{"compound": "Fe2Pd6Ag", "space_group": "C2/m", "method": "r2SCAN meta-GGA", "electrons per atom (filled shells, Fe 3d)": 6.4, "band centre from the Fermi level (filled shells, Fe 3d) [eV]": -3.73, "electrons per atom (filled shells, Pd 4d)": 9.4, "band centre from the Fermi level (filled shells, Pd 4d) [eV]": -2.77, "electrons per atom (filled shells, Ag 4d)": 9.8, "band centre from the Fermi level (filled shells, Ag 4d) [eV]": -4.43}
{"compound": "Sc6Ir5Pd", "space_group": "Cmmm", "system": "193Ir nuclear gamma resonance (NGR) spectrum", "method": "r2SCAN meta-GGA", "mean isomer shift against Ir metal [mm/s]": 1.27}
{"compound": "Mg2HgSe3", "space_group": "Cc", "method": "r²SCAN+rVV10", "electrons per atom (filled shells, Hg 5d)": 10, "band centre from the valence band top (filled shells, Hg 5d) [eV]": -5.93, "electrons per atom (filled shells, Se 4p)": 5.3, "band centre from the valence band top (filled shells, Se 4p) [eV]": -1.73}
{"compound": "InGaSn2", "space_group": "P4/mmm", "method": "r2SCAN meta-GGA", "resistivity times mean free path along worst axis [×10⁻¹⁶ Ω m²]": 8.24}
{"compound": "YSc2Zn2", "space_group": "P4/mbm", "method": "r2SCAN meta-GGA", "unscreened plasma energy of free electrons [eV]": 2.54, "least unscreened plasma energy over polarisations [eV]": 1.84, "lowest plasmon [eV]": 12.72, "plasmonic quality −ε1/ε2 at 633 nm": 0.60, "sunlight absorbed by an opaque piece [%]": 39, "daylight through a 10 nm film [%]": 42}
{"compound": "Ag2Au9Sb", "space_group": "P4/mmm", "method": "r2SCAN meta-GGA", "plasma frequency [eV]": 5.73, "rms Fermi velocity [×10⁵ m/s]": 9.31, "resistivity times mean free path [×10⁻¹⁶ Ω m²]": 14.7, "lowest plasma frequency [eV]": 5.61, "highest plasma frequency [eV]": 5.79, "resistivity times mean free path along best axis [×10⁻¹⁶ Ω m²]": 14.3}
{"compound": "Ge2AsTe3", "space_group": "Immm", "method": "r²SCAN+rVV10", "volume [Å³ per atom]": 25.6}
{"compound": "Ni2Ga", "space_group": "P63/mmc", "method": "r2SCAN meta-GGA", "interband ε2 (0.5 eV)": 61, "interband ε2 (0.75 eV)": 77, "interband ε2 (1 eV)": 45, "interband ε2 (1.25 eV)": 28, "interband ε2 (1.5 eV)": 20, "interband ε2 (2 eV)": 11}